## polar o-ZrO<sub>2</sub> co-doped on the cation sublattice with Mg (6.25%) and W (6.25%), zero external stress, single Zr<sub>28</sub>Mg<sub>2</sub>W<sub>2</sub>O<sub>64</sub> SQS cell, lowest-lying free (unconstrained) switching path found, 32-f.u. cell
r2SCAN results
remark: not checked against measurements
ΔE<sub>sw</sub> (switching barrier): 11.9 meV per formula unit

## (Be, Ge)-codoped w-GaN with Be on 8.33% and Ge on 8.33% of cation sites, zero external stress, single Ga<sub>40</sub>Be<sub>4</sub>Ge<sub>4</sub>N<sub>48</sub> SQS cell, lowest-lying free (unconstrained) switching path found, 48-f.u. cell
r2SCAN results
remark: not checked against measurements
ΔE<sub>sw</sub> (switching barrier): 104.6 meV per formula unit

## (Ga, Lu)-codoped w-AlN with Ga on 12.5% and Lu on 12.5% of cation sites, zero external stress, single Al<sub>36</sub>Ga<sub>6</sub>Lu<sub>6</sub>N<sub>48</sub> SQS cell, lowest-lying free (unconstrained) switching path found, 48-f.u. cell
r2SCAN results
remark: not checked against measurements
ΔE<sub>sw</sub> (switching barrier): 75.4 meV per formula unit

## ZrO<sub>2</sub>:Ga (Pca2₁, 6.25% cation-site substitution, 1.56% of O sites vacant for charge balance), (001) film, ε<sub>xx</sub> = ε<sub>yy</sub> = 0%, single SQS cell (Zr<sub>30</sub>Ga<sub>2</sub>O<sub>63</sub>), lowest unconstrained switching pathway found, 32 f.u. switched
PBEsol results
remark: not checked against measurements
ΔE<sub>sw</sub> (switching barrier): 22.7 meV per formula unit

## ZnO (wurtzite), Sn content 4.17% of cation sites, compensating cation vacancies 4.17% of cation sites, 0 GPa, one Zn<sub>44</sub>Sn<sub>2</sub>O<sub>48</sub> quasirandom supercell, spatially uniform +P to −P switching through P6_3/mmc
PBEsol results
remark: not checked against measurements
ΔE<sub>sw</sub> (switching barrier): 71.8 meV per formula unit
energy difference between the reversed and initial states at fixed dopant positions: 1.8 meV per formula unit
½ΔP on switching, c-axis component: 75.0 μC/cm2

## polar orthorhombic ZrO<sub>2</sub> (S.G. 29, Pca21), 3.12% O site vacancies, uncompensated, (001) film at 0% biaxial strain, Zr32O62 cell, lowest unconstrained path found for polarization reversal in 32 formula units
PBEsol results
remark: not checked against measurements; a path that begins at a vacancy wasn't tried
ΔE<sub>sw</sub> (switching barrier): 32.7 meV per formula unit

## Al<sub>0.75</sub>Sc<sub>0.25</sub>N (wurtzite), Zr content 6.25% of cation sites, compensating cation vacancies 2.08% of cation sites, (0001) film, ε<sub>xx</sub> = ε<sub>yy</sub> = +2%, single SQS cell (Al<sub>32</sub>Sc<sub>12</sub>Zr<sub>3</sub>N<sub>48</sub>), lowest unconstrained switching pathway found, 48 f.u. switched
HSE06 on r²SCAN+rVV10 geometries results
remark: not checked against measurements
ΔE<sub>sw</sub> (switching barrier): 37.6 meV per formula unit

## wurtzite ZnO with 33.3% Mn on the cation sublattice, 0 GPa, one Zn<sub>32</sub>Mn<sub>16</sub>O<sub>48</sub> quasirandom supercell, spatially uniform +P to −P switching through P6_3/mmc
PBEsol results
remark: not checked against measurements; an electronic state is unsure; a structure has almost no gap, so the k-mesh may be too coarse
ΔE<sub>sw</sub> (switching barrier): 91.2 meV per formula unit
energy difference between the reversed and initial states at fixed dopant positions: 0.1 meV per formula unit

## polar orthorhombic (Pca21) ZrO2 with N on 3.12% of the anion sites and compensating vacancies on 1.56% of the O sites, (001) film at -2% biaxial strain, Zr32O61N2 cell, uniform polarization reversal with oxygen crossing the cation planes, through Pbcm
PBEsol results
remark: not checked against measurements
ΔE<sub>sw</sub> (switching barrier): 128.4 meV per formula unit
energy difference between the reversed and initial states at fixed dopant positions: 17.5 meV per formula unit
½ΔP on switching, c-axis component: 65.3 μC/cm2

## (Mg, Mo)-codoped w-GaN with Mg on 25% and Mo on 8.33% of cation sites, zero external stress, single Ga<sub>32</sub>Mg<sub>12</sub>Mo<sub>4</sub>N<sub>48</sub> SQS cell, lowest-lying free (unconstrained) switching path found, 48-f.u. cell
PBEsol results
remark: not checked against measurements
ΔE<sub>sw</sub> (switching barrier): 83.8 meV per formula unit

## polar orthorhombic (Pca21) HfO2 with Si on 6.25% of the cation sites and Sn on 6.25% of the cation sites, stress-free, one quasi-random Hf28Si2Sn2O64 cell, uniform polarization reversal through the tetragonal structure
r2SCAN results
remark: not checked against measurements; the polar phase is strongly distorted; the tetragonal structure is distorted
ΔE<sub>sw</sub> (switching barrier): 19.4 meV per formula unit
energy difference between the reversed and initial states at fixed dopant positions: 17.2 meV per formula unit
½ΔP on switching, c-axis component: 27.1 μC/cm2

## wurtzite AlN with Sr on 8.33% of the cation sites and Ti on 8.33% of the cation sites, stress-free, one quasi-random Al40Sr4Ti4N48 cell, lowest unconstrained path found for polarization reversal in 48 formula units
HSE06 on r²SCAN+rVV10 geometries results
remark: not checked against measurements
ΔE<sub>sw</sub> (switching barrier): 71.2 meV per formula unit

## HfO<sub>2</sub>:Sc (Pca2₁, 6.25% cation-site substitution, 1.56% of O sites vacant for charge balance), (001)-oriented film at +1% epitaxial strain, biaxial, one Hf<sub>30</sub>Sc<sub>2</sub>O<sub>63</sub> special quasirandom structure, uniform switching through the t-phase
HSE06 on r²SCAN+rVV10 geometries results
remark: not checked against measurements; the tetragonal structure is distorted
ΔE<sub>sw</sub> (switching barrier): 62.1 meV per formula unit

## polar o-Hf<sub>0.5</sub>Zr<sub>0.5</sub>O<sub>2</sub> co-doped on the cation sublattice with Sc (12.5%) and W (6.25%), zero stress, single Hf<sub>13</sub>Zr<sub>13</sub>Sc<sub>4</sub>W<sub>2</sub>O<sub>64</sub> SQS, homogeneous polarization switching via the tetragonal phase
r²SCAN+rVV10 results
remark: not checked against measurements; the tetragonal structure is distorted
ΔE<sub>sw</sub> (switching barrier): 42.5 meV per formula unit
energy difference between the reversed and initial states at fixed dopant positions: 2.2 meV per formula unit
½ΔP on switching, c-axis component: 51.0 μC/cm2

## ZrO<sub>2</sub> (orthorhombic, Pca21, polar) with 1.56% of the anions replaced by N and 1.56% by H, homogeneous switching via polar/spacer layer exchange, stress-free Zr<sub>32</sub>O<sub>62</sub>NH cell
PBEsol results
remark: not checked against measurements
ΔE<sub>sw</sub> (switching barrier): 47.8 meV per formula unit
energy difference between the reversed and initial states at fixed dopant positions: 17.5 meV per formula unit
½ΔP on switching, c-axis component: 54.0 μC/cm2

## (Zn, Ge)-codoped w-GaN with Zn on 12.5% and Ge on 12.5% of cation sites, 0 GPa, one Ga<sub>36</sub>Zn<sub>6</sub>Ge<sub>6</sub>N<sub>48</sub> quasirandom supercell, spatially uniform +P to −P switching through P6_3/mmc
r²SCAN+rVV10 results
remark: not checked against measurements
ΔE<sub>sw</sub> (switching barrier): 451.5 meV per formula unit
energy difference between the reversed and initial states at fixed dopant positions: -0.6 meV per formula unit
½ΔP on switching, c-axis component: 134.3 μC/cm2

## wurtzite Al0.75Sc0.25N with Si on 6.25% of the cation sites and compensating vacancies on 2.08% of the cation sites, (0001) film at +3% biaxial strain, one quasi-random Al32Sc12Si3N48 cell, uniform polarization reversal through the layered hexagonal structure
r2SCAN results
remark: not checked against measurements
ΔE<sub>sw</sub> (switching barrier): 131.1 meV per formula unit
energy difference between the reversed and initial states at fixed dopant positions: 1.4 meV per formula unit
½ΔP on switching, c-axis component: 99.5 μC/cm2

## polar orthorhombic (Pca21) HfO2 with Sr on 3.12% of the cation sites, compensating vacancies on 1.56% of the O sites and uncompensated vacancies on 1.56% of the O sites, stress-free, one quasi-random Hf31SrO62 cell, lowest unconstrained path found for polarization reversal in 32 formula units
LDA results
remark: not checked against measurements; may be too high; a path that begins at a vacancy wasn't tried
ΔE<sub>sw</sub> (switching barrier): 53.1 meV per formula unit

## polar o-Hf<sub>0.5</sub>Zr<sub>0.5</sub>O<sub>2</sub> co-doped on the cation sublattice with Al (6.25%) and Ta (6.25%), (001) film, ε<sub>xx</sub> = ε<sub>yy</sub> = -2%, single SQS cell (Hf<sub>14</sub>Zr<sub>14</sub>Al<sub>2</sub>Ta<sub>2</sub>O<sub>64</sub>), lowest unconstrained switching pathway found, 32 f.u. switched
HSE06 on r²SCAN+rVV10 geometries results
remark: not checked against measurements; the path passes a structure below both polar states
ΔE<sub>sw</sub> (switching barrier): 39.3 meV per formula unit

## wurtzite AlN with Ca on 16.7% of the cation sites and Hf on 16.7% of the cation sites, (0001) film at 0% biaxial strain, one quasi-random Al32Ca8Hf8N48 cell, lowest unconstrained path found for polarization reversal in 48 formula units
HSE06 on r²SCAN+rVV10 geometries results
remark: not checked against measurements
ΔE<sub>sw</sub> (switching barrier): 34.7 meV per formula unit